First-principles data

With HSE06, we obtain for an Y-on-Si substitution (YSi) in quartz (silicon(IV) oxide) (space group P3221) (charge +1, spin 1, about C1 symmetry, nucleus: O with 1 Si at 1.59 Å and 1 Y at 2.06 Å, 2.59 Å from the atom with the most spin) (remark: a lower, rearranged state exists) a Np↑ − Np↓ in the atom's PAW sphere of 0.044 electrons.

Calculations on P on Si's site in beta-Si3N4 (space group P63/m) (charge -2, spin 1/2, about C1 symmetry, nucleus: N with 3 Si at 1.72 to 1.75 Å, 3.04 Å from the atom with the most spin) with HSE06 (remark: this charge is never the stable one) yield a Np↑ − Np↓ in the atom's PAW sphere of 0.019 electrons.

Calculations on the O vacancy (VO) in B4 zinc monoxide (charge +1, spin 1/2, about C3v symmetry, nucleus: O with 4 Zn at 1.94 to 1.99 Å, 1.94 Å from the atom with the most spin, mean of 3 alike) with HSE06 (remark: this charge is never the stable one) yield a Np↑ − Np↓ in the atom's PAW sphere of 0.019 electrons.

With HSE06, we obtain for a Fe-on-Hf substitution (FeHf) in hafnium zirconate (space group Pc) (polar orthorhombic phase, Hf and Zr in alternate (001) planes, charge +2, spin 2, about C1 symmetry, nucleus: O with 1 Fe at 1.83 Å and 2 Zr at 2.14 to 2.22 Å, 1.83 Å from the atom with the most spin) (remark: a lower, rearranged state exists; the ground state is unsure) a Np↑ − Np↓ in the atom's PAW sphere of 0.001 electrons.

Calculations on a Co-on-Hf substitution (CoHf) in monoclinic hafnium(IV) oxide (charge +2, spin 3/2, about C1 symmetry, nucleus: O with 1 Co at 1.84 Å and 2 Hf at 2.11 to 2.15 Å, 1.84 Å from the atom with the most spin) with HSE06 (remark: a lower, rearranged state exists; the ground state is unsure) yield a Np↑ − Np↓ in the atom's PAW sphere of 0.018 electrons.

Calculations on a H–N defect pair (H_i–N_O) in sinoite (disilicon dinitride oxide) (charge +1, spin 1/2, about Cs symmetry, nucleus: N with 1 H at 1.03 Å and 2 Si at 1.78 Å, part of the defect and with the most spin) with HSE06 yield a Np↑ − Np↓ in the atom's PAW sphere of 0.433 electrons.

Calculations on an Ir-on-Ga substitution (IrGa) in indium gallium zinc oxide (space group P2/m) (Ga and Zn ordered in rows, charge +3, spin 1/2, about Cs symmetry, nucleus: O with 1 Ir at 1.79 Å, 1 Ga at 2.10 Å and 1 Zn at 2.22 Å, 1.79 Å from the atom with the most spin, mean of 2 alike) with HSE06 yield a Np↑ − Np↓ in the atom's PAW sphere of 0.121 electrons.

With HSE06, we obtain for the In vacancy (VIn) in c-diindium trioxide (charge +1, spin 1, on the In site with 6 O at a mean 2.19 Å, about C1 symmetry, nucleus: O with 3 In at 2.17 to 2.29 Å, with the most spin) (remark: a lower, rearranged state exists; the state is in doubt) a Np↑ − Np↓ in the atom's PAW sphere of 0.713 electrons.

With HSE06, we obtain for a N–B defect pair (N_i–B_Ga) in wurtzite gallium mononitride (space group P63mc) (charge +1, spin 1, about Cs symmetry, nucleus: N with 4 Ga at 1.89 to 1.94 Å, 2.77 Å from the atom with the most spin) a Np↑ − Np↓ in the atom's PAW sphere of 0.030 electrons.

Calculations on a vacancy–Si defect pair (VAl–SiAl) in alpha-aluminum(III) oxide (charge -1, spin 1/2, about C1 symmetry, nucleus: O with 4 Al at 1.86 to 2.01 Å, 2.5 Å from the atom with the most spin) with HSE06 yield a Np↑ − Np↓ in the atom's PAW sphere of 0.089 electrons.

With HSE06, we obtain for a Si-on-Hf antisite defect (SiHf) in zircon-type hafnium(IV) silicate (charge +1, spin 1/2, about C1 symmetry, nucleus: O with 1 Si at 1.63 Å and 2 Hf at 2.13 to 2.23 Å, 2.67 Å from the atom with the most spin) (remark: a lower, rearranged state exists) a Np↑ − Np↓ in the atom's PAW sphere of 0.036 electrons.